Computed values

Q: What does r²SCAN give for CaCl2 (Fm-3m)?
A: The lightest principal electron mass is 0.83 m0, the maximum directional electron effective mass is 0.83 m0, the energy separation to the next conduction band at the CBM is 1.45 eV, the smallest splitting between the lowest and next conduction bands near the conduction band minimum is 1.26 eV, the abs(E<sub>c</sub>↑ − E<sub>c</sub>↓) is 0.00 eV and the m<sub>h</sub>* along the lightest direction is 1.00 m0.